Computed values

compound, system, method, remark, result
"hydrogen interstitial defect in a-Ga-Zn-O, Ga/Zn = 1/5", "Fermi level at the conduction band minimum, against ½H2", HISS, "a learned potential made the glass; not checked against measurements; some of its traps are shallow in r2SCAN, and may ionise in a larger cell", site-to-site variation (standard deviation) of ΔHf for the defect with charge -1 0.34 eV
a-InGaZnO (In:Ga:Zn = 3:1:2) with one O atom replaced by N, "Fermi level at the conduction band minimum, against ½N2 and ½O2", HISS, "a learned potential made the glass; not checked against measurements, and a related check on crystals missed", site-to-site variation (standard deviation) of ΔHf for the defect with charge +1 0.56 eV; site-to-site variation (standard deviation) of ΔHf for the defect with charge -1 0.54 eV
an O vacancy in amorphous InGaZnO4 of low density (5.24 g/cm³), "Fermi level at the conduction band minimum, against ½O2", HSE06 (relaxed in HSE06), a learned potential made the glass; not checked against measurements, site-to-site variation (standard deviation) of ΔHf for the defect with charge +2 0.65 eV; site-to-site variation (standard deviation) of ΔHf for the defect with charge 0 0.41 eV
"hydrogen interstitial defect in a-In-Ga-O, In/Ga = 1/1", "Fermi level at the conduction band minimum, against ½H2", HISS, "a learned potential made the glass; not checked against measurements; some of its traps are shallow in r2SCAN, and may ionise in a larger cell", site-to-site variation (standard deviation) of ΔHf for the defect with charge -1 0.38 eV
"hydrogen interstitial defect in a-In-Zn-O, In/Zn = 5/1", "Fermi level at the conduction band minimum, against ½H2", HSE06, a learned potential made the glass; not checked against measurements, "site-to-site variation (standard deviation) of ΔHf for the defect with charge +1 0.26 eV; σ(E_form) over sites (q = -1, hydride only at q = -1) 0.36 eV"
V_O in a-In-Zn-O (In:Zn = 1:1), "Fermi level at the conduction band minimum, against ½O2", HSE06 (relaxed in HSE06), a learned potential made the glass; not checked against measurements, site-to-site variation (standard deviation) of ΔHf for the defect with charge +2 0.65 eV
a-InGaZnO (In:Ga:Zn = 1:2:1) with one O atom replaced by N, "Fermi level at the conduction band minimum, against ½N2 and ½O2", HSE06 (relaxed in HSE06), "a learned potential made the glass; not checked against measurements, and a related check on crystals missed", site-to-site variation (standard deviation) of ΔHf for the defect with charge +1 0.56 eV; site-to-site variation (standard deviation) of ΔHf for the defect with charge 0 0.19 eV; site-to-site variation (standard deviation) of ΔHf for the defect with charge -1 0.31 eV
a-InGaZnO (In:Ga:Zn = 2:1:1) with one O atom replaced by F, "Fermi level at the conduction band minimum, against ½F2 and ½O2", HSE06 (relaxed in HSE06), "a learned potential made the glass; not checked against measurements; the sites that gave a value needn't be typical; some sites trap no further electrons; some of its traps are shallow in r2SCAN, and may ionise in a larger cell", site-to-site variation (standard deviation) of ΔHf for the defect with charge -1 0.93 eV
"oxygen interstitial defect in a-In-Zn-O, In/Zn = 2/1", "Fermi level at the conduction band minimum, against ½O2", r2SCAN, "a learned potential made the glass; not checked against measurements, and a related check on crystals missed", site-to-site variation (standard deviation) of ΔHf for the defect with charge 0 0.19 eV; site-to-site variation (standard deviation) of ΔHf for the defect with charge -2 0.21 eV
"chlorine interstitial defect in a-In-Ga-O, In/Ga = 1/2", "Fermi level at the conduction band minimum, against ½Cl2", HISS, a learned potential made the glass; not checked against measurements, site-to-site variation (standard deviation) of ΔHf for the defect with charge -1 0.20 eV
N on O's site in amorphous In-Ga-Zn oxide (In:Ga:Zn = 1:1:4), "Fermi level at the conduction band minimum, against ½N2 and ½O2", HISS, "a learned potential made the glass; not checked against measurements, and a related check on crystals missed; a single hole may be bound too weakly", site-to-site variation (standard deviation) of ΔHf for the defect with charge 0 0.19 eV
an O vacancy holding one H in amorphous In-Ga-Zn oxide (In:Ga:Zn = 3:2:1), "Fermi level at the conduction band minimum, against ½O2 and ½H2", HSE06, "a learned potential made the glass; not checked against measurements; some of its traps are shallow in r2SCAN, and may ionise in a larger cell", site-to-site variation (standard deviation) of ΔHf for the defect with charge -1 0.43 eV
one Cl atom replacing one O atom in amorphous In-Ga oxide (In:Ga atomic ratio 3:1), "Fermi level at the conduction band minimum, against ½Cl2 and ½O2", r2SCAN, "a learned potential made the glass; not checked against measurements; the sites that gave a value needn't be typical; some sites trap no further electrons; some of its traps are shallow in r2SCAN, and may ionise in a larger cell", site-to-site variation (standard deviation) of ΔHf for the defect with charge -1 0.85 eV
one F atom replacing one O atom in amorphous In-Zn oxide (In:Zn atomic ratio 1:2), "Fermi level at the conduction band minimum, against ½F2 and ½O2", DD-PBE0, a learned potential made the glass; not checked against measurements; some sites trap no further electrons, site-to-site variation (standard deviation) of ΔHf for the defect with charge +1 0.29 eV
V_O in a-In-Ga-Zn-O (In:Ga:Zn = 5:1:6), "Fermi level at the conduction band minimum, against ½O2", HSE06, "a learned potential made the glass; not checked against measurements; some of its traps are shallow in r2SCAN, and may ionise in a larger cell", site-to-site variation (standard deviation) of ΔHf for the defect with charge 0 0.42 eV
F on O's site in amorphous In-Ga-Zn oxide (In:Ga:Zn = 1:3:2), "Fermi level at the conduction band minimum, against ½F2 and ½O2", r2SCAN, "a learned potential made the glass; not checked against measurements; some of its traps are shallow in r2SCAN, and may ionise in a larger cell", site-to-site variation (standard deviation) of ΔHf for the defect with charge -1 0.46 eV
an O vacancy holding one H in amorphous In-Ga-Zn oxide (In:Ga:Zn = 2:1:3), "Fermi level at the conduction band minimum, against ½O2 and ½H2", HISS, "a learned potential made the glass; not checked against measurements; some of its traps are shallow in r2SCAN, and may ionise in a larger cell", site-to-site variation (standard deviation) of ΔHf for the defect with charge -1 0.60 eV
an O vacancy holding two H in amorphous In-Ga-Zn oxide (In:Ga:Zn = 3:1:1), "Fermi level at the conduction band minimum, against ½O2 and ½H2", DD-PBE0, a learned potential made the glass; not checked against measurements, site-to-site variation (standard deviation) of ΔHf for the defect with charge +2 0.63 eV; site-to-site variation (standard deviation) of ΔHf for the defect with charge 0 0.60 eV
V_O in a-In-Zn-O (In:Zn = 1:5), "Fermi level at the conduction band minimum, against ½O2", r2SCAN, a learned potential made the glass; not checked against measurements, site-to-site variation (standard deviation) of ΔHf for the defect with charge +2 0.61 eV
interstitial O in amorphous In-Ga-Zn oxide (In:Ga:Zn = 5:1:3), "Fermi level at the conduction band minimum, against ½O2", DD-PBE0, "a learned potential made the glass; not checked against measurements, and a related check on crystals missed", site-to-site variation (standard deviation) of ΔHf for the defect with charge 0 0.22 eV; site-to-site variation (standard deviation) of ΔHf for the defect with charge -2 0.42 eV
"hydrogen interstitial defect in a-In-Ga-O, In/Ga = 2/1", "Fermi level at the conduction band minimum, against ½H2", HSE06, "a learned potential made the glass; not checked against measurements; some of its traps are shallow in r2SCAN, and may ionise in a larger cell", site-to-site variation (standard deviation) of ΔHf for the defect with charge -1 0.41 eV
a-InGaZnO (In:Ga:Zn = 1:1:2) with one O atom replaced by Cl, "Fermi level at the conduction band minimum, against ½Cl2 and ½O2", DD-PBE0, a learned potential made the glass; not checked against measurements, site-to-site variation (standard deviation) of ΔHf for the defect with charge +1 0.43 eV
F on O's site in amorphous In-Ga-Zn oxide (In:Ga:Zn = 4:2:3), "Fermi level at the conduction band minimum, against ½F2 and ½O2", HSE06 (relaxed in HSE06), "a learned potential made the glass; not checked against measurements; some of its traps are shallow in r2SCAN, and may ionise in a larger cell", site-to-site variation (standard deviation) of ΔHf for the defect with charge -1 0.46 eV
an O vacancy holding one H in amorphous In-Ga-Zn oxide (In:Ga:Zn = 1:4:1), "Fermi level at the conduction band minimum, against ½O2 and ½H2", HISS, a learned potential made the glass; not checked against measurements, site-to-site variation (standard deviation) of ΔHf for the defect with charge +1 0.42 eV
oxygen interstitial in a-In₂O₃, "Fermi level at the conduction band minimum, against ½O2", DD-PBE0, "a learned potential made the glass; not checked against measurements, and a related check on crystals missed", site-to-site variation (standard deviation) of ΔHf for the defect with charge 0 0.27 eV; site-to-site variation (standard deviation) of ΔHf for the defect with charge -2 0.50 eV
a-InGaZnO (In:Ga:Zn = 2:3:1) with one O atom replaced by Cl, "Fermi level at the conduction band minimum, against ½Cl2 and ½O2", HISS, "a learned potential made the glass; not checked against measurements; some of its traps are shallow in r2SCAN, and may ionise in a larger cell", site-to-site variation (standard deviation) of ΔHf for the defect with charge -1 0.61 eV
N on O's site in amorphous In-Ga-Zn oxide (In:Ga:Zn = 2:1:2), "Fermi level at the conduction band minimum, against ½N2 and ½O2", HISS, "a learned potential made the glass; not checked against measurements, and a related check on crystals missed; a single hole may be bound too weakly", site-to-site variation (standard deviation) of ΔHf for the defect with charge 0 0.17 eV